Computed values

Q: What does PBEsol0 give for Zn2SnGeSb4 (space group I-4)?
A: The computed smallest direct gap is 1.202 eV.

Task: estimate the r2SCAN+SOC result for Tl2HSBr (space group P4mm).
Answer: volume 26.4 Å³ per atom